Simulation summary

Task: estimate the PBE0-D3(BJ)//ωB97X-D3(BJ) result for the gas-phase dissociative electron attachment e⁻ + SbCl2(NiPr2) → SbCl2 + NiPr2⁻ (remark: not checked against measurements).
Answer: Eth (thermochemical, 0 K) 1.67 eV

Q: What does ωB97M-V//ωB97X-D3(BJ) give for the gas-phase dissociative ionization e⁻ + Pd(OH)(dmap) → Pd(OH)⁺ + dmap + 2 e⁻ (dmap: 1-dimethylamino-2-propoxo) (remark: not checked against measurements; the double hybrid and the other functionals disagree)?
A: The Eth (thermochemical, 0 K) is 11.92 eV.

Q: What does B2GP-PLYP-D3(BJ)//ωB97X-D3(BJ) give for the gas-phase ion-pair formation e⁻ + S(NHMe)(NEtMe) → S(NEtMe)⁻ + NHMe⁺ (rearranged) + e⁻ (remark: not checked against measurements)?
A: The Eth (thermochemical, 0 K) is 6.97 eV.

Q: What does r²SCAN-D4//ωB97X-D3(BJ) give for the gas-phase dissociative electron attachment e⁻ + As(NHMe)3 → As(NHMe)2⁻ + NHMe (remark: not checked against measurements)?
A: The Eth (thermochemical, 0 K) is 1.79 eV.

Q: What does PBE0-D3(BJ)//ωB97X-D3(BJ) give for the gas-phase dissociative ionization e⁻ + Ti(OMe)3(OSiMe3) → Ti(OMe)2(OSiMe3)⁺ + OCH3 + 2 e⁻ (remark: not checked against measurements)?
A: The Eth (thermochemical, 0 K) is 10.43 eV.

Task: estimate the CCSD(T)//ωB97X-D3(BJ) result for the gas-phase dissociative electron attachment e⁻ + HfCpBr2 → HfCpBr + Br⁻ (remark: not checked against measurements; a ground state's spin is unsure).
Answer: Eth (thermochemical, 0 K) 1.30 eV

Task: estimate the ωB97M-V//ωB97X-D3(BJ) result for the gas-phase dissociative ionization e⁻ + GaCl(NMe2) → GaCl + NMe2⁺ (rearranged) + 2 e⁻ (remark: not checked against measurements).
Answer: Eth (thermochemical, 0 K) 6.49 eV

Task: estimate the ωB97M-V//ωB97X-D3(BJ) result for the gas-phase dissociative electron attachment e⁻ + TeH(hmds) → Te(hmds)⁻ + H (hmds: bis(trimethylsilyl)amido) (remark: not checked against measurements).
Answer: Eth (thermochemical, 0 K) 0.51 eV

Task: estimate the B2GP-PLYP-D3(BJ)//ωB97X-D3(BJ) result for the gas-phase dissociative electron attachment e⁻ + BH(tBu)2 → BH(tBu)⁻ + tBu (remark: not checked against measurements; a ground state's spin is unsure).
Answer: Eth (thermochemical, 0 K) 3.78 eV

Q: What does CCSD(T)//ωB97X-D3(BJ) give for the gas-phase dissociative electron attachment e⁻ + CuCp(OH) → CuCp⁻ + OH (remark: not checked against measurements; a structure keeps a stray imaginary mode)?
A: The Eth (thermochemical, 0 K) is 2.09 eV.

Q: What does CCSD(T)//ωB97X-D3(BJ) give for the gas-phase dissociative ionization e⁻ + MoCl(NMe2) → MoCl + NMe2⁺ (rearranged) + 2 e⁻ (remark: not checked against measurements)?
A: The Eth (thermochemical, 0 K) is 8.89 eV.

Task: estimate the CCSD(T)//ωB97X-D3(BJ) result for the gas-phase dissociative ionization e⁻ + SiCpF3 → SiF3⁺ + Cp + 2 e⁻ (remark: not checked against measurements).
Answer: Eth (thermochemical, 0 K) 12.63 eV

Task: estimate the CCSD(T)//ωB97X-D3(BJ) result for the ionizing collision of an electron with a free SF5Br molecule producing SF5 + Br⁺ + 2e (remark: not checked against measurements).
Answer: Eth (thermochemical, 0 K) 13.58 eV

Task: estimate the CCSD(T)//ωB97X-D3(BJ) result for the gas-phase ion-pair formation e⁻ + SnEtCl3 → SnEtCl2⁺ + Cl⁻ + e⁻ (remark: not checked against measurements).
Answer: Eth (thermochemical, 0 K) 7.91 eV

Task: estimate the CCSD(T)//ωB97X-D3(BJ) result for the gas-phase dissociative ionization e⁻ + GeCl2(NEtMe) → GeCl(NEtMe) + Cl⁺ + 2 e⁻ (remark: not checked against measurements).
Answer: Eth (thermochemical, 0 K) 14.80 eV